Calculated properties

monoclinic HfO2 (#14), Ca substitutional on Hf neighboring a Zr substitutional on Hf, charge -2, atom: Ca with 7 O at 2.20 to 2.40 Å, part of the defect
functional: PBEsol ΔSCF on r2SCAN geometries
remark: such values missed their lab check, which had only other elements
Ca 2p binding energy minus that of calcium substituting for hafnium in charge state -2: 0.03 eV

bixbyite Y2O3, Al substitutional on Y neighboring a Ca substitutional on Y, charge -1, on the Y site with 6 O at 2.25 to 2.33 Å, atom: Ca with 6 O at 2.28 to 2.57 Å, part of the defect
functional: PBEsol ΔSCF on r2SCAN geometries
remark: such values missed their lab check, which had only other elements
Ca 2p binding energy minus that of calcium substituting for yttrium in charge state -1: 0.20 eV